Computed values

Ni2GeSi (space group P21/m), at 6 GPa by RPBE → mean atomic volume 12.9 Å3/atom
K5ClBr4 (space group I4/mmm) by SevenNet-l3i5 (machine-learned potential) → mean atomic volume 36.8 Å3/atom